{"formula": "PdPtSi₂", "sg": "Pmn2₁", "xc": "LDA", "remark": "doubtful: it includes the strain energy of another functional's geometry", "energy of mixing ΔE_mix (reference states: PtSi and PdSi, both in space group Pnma) [meV atom⁻¹]": -10.53}